According to RPBE//rev-vdW-DF2, the reaction MoO2F2* → MoOF2* + O* on Mo(110) precovered with 10.7 NH per nm² (1.12 nm² cell) (remark: the barrier may be too high, as the path starts above the reactants' lowest state; the saddle has no imaginary mode on a rigid slab; the layer rearranges into a higher form than its reference, and a lower one may exist; the saddle is mainly another motion than the bond's breaking) has an apparent activation energy relative to the gas-phase reactant of -0.13 eV.
According to r2SCAN+rVV10//rev-vdW-DF2, the elementary step CH$_3$CH$_2$OH(ad) → CH$_3$CHOH(ad) + H(ad) on acac-modified Ru(0001) (ligand density 2.5 nm⁻²) (1.59 nm² cell, acac: acetylacetonate) (remark: the same calculation in rev-vdW-DF2 missed its lab check on clean surfaces' barriers; any barrier to entering the layer is left out) has an apparent activation energy relative to the gas-phase reactant of -0.21 eV.
According to r2SCAN+rVV10//rev-vdW-DF2, HCHO(ads) → HCO(ads) + H(ads) on MeCp-covered Rh(111) (1.9 MeCp/nm²) (1.57 nm² of surface per periodic cell) (remark: the same calculation in rev-vdW-DF2 missed its lab check on clean surfaces' barriers; any barrier to entering the layer is left out; the slab's lower magnetic state isn't used) has an apparent activation energy relative to the gas-phase reactant of -1.31 eV.
At the r2SCAN+rVV10//rev-vdW-DF2 level, the reaction Ir(EtCp)(cod)* → Ir(cyclo[C(CHCH3)CHCHCHCH])(cod)* + H* on Ir(111) precovered with 5.6 CO per nm² (1.61 nm² cell, cod: 1,5-cyclooctadiene) (remark: the same calculation in rev-vdW-DF2 missed its lab check on clean surfaces' barriers; the barrier may be too high, as the path starts above the reactants' lowest state; any barrier to entering the layer is left out; only an estimate, as no saddle converged) shows an apparent activation energy relative to the gas-phase reactant of -0.75 eV.
According to optB88-vdW//rev-vdW-DF2, HI* → H* + I* on Si-terminated tetragonal WSi$_2$(112) with 14.5 preadsorbed F atoms per nm² (1.24 nm² of surface per periodic cell) (remark: the same calculation in rev-vdW-DF2 missed its lab check on clean surfaces' barriers; the layer has a lower arrangement that the search missed; the surface itself rearranges; counts from the reactant's rearranged layer; the top may be too high, as its layer is in a higher form than the reactant's; may include a further rebuilding of the surface) has an apparent activation energy relative to the gas-phase reactant of 0.33 eV and a transition-state destabilization relative to the clean surface, both energies referenced to the gas (positive = less stable) of 0.66 eV.
According to RPBE//rev-vdW-DF2, SiCl$_3$I* → SiCl$_3$* + I* on the Si/Ti-terminated C54-TiSi$_2$(131) surface (lattice parameters a < b < c) (remark: it probably has a faster way to split) has an apparent activation energy relative to the gas-phase reactant of -0.72 eV.
According to r2SCAN+rVV10//rev-vdW-DF2, dissociation of adsorbed Si$_3$H$_8$ into SiH$_3$SiHSiH$_3$* and H* on Si-terminated TaSi$_2$(10$\bar{1}$2) bearing 7.9 CH$_3$ per nm² (1.53 nm² of surface per periodic cell) (remark: the same calculation in rev-vdW-DF2 missed its lab check on clean surfaces' barriers; the layer has a lower arrangement that the search missed; the saddle has no imaginary mode on a rigid slab; the surface itself rearranges; counts from the reactant's rearranged layer; the top may be too high, as its layer is in a higher form than the reactant's; any barrier to entering the layer is left out; the saddle is mainly another motion than the bond's breaking; further bonds break past the saddle) has an apparent activation energy relative to the gas-phase reactant of 1.21 eV.